Within rev-vdW-DF2, the band of the O-H stretch of hydrogen-bonded OH bonded to Si (the higher in wavenumber of 2 such; one mode per cell) at the reacting site before the step Ta-O-H* + HfCl4 → Ta-O-HfCl3* + HCl (earlier: TaCl5 binds at O-H and loses Cl as HCl, then H2O replaces the grafted group's Cl with OH, releasing HCl (four times)) on α-cristobalite SiO2(101) slab bearing 4.9 single silanols (≡Si-OH) per square nanometer of surface (A_cell = 1.6 nm²) (remark: such values missed their lab check in r2SCAN+rVV10) is found to have a harmonic wavenumber of 3457 cm-1.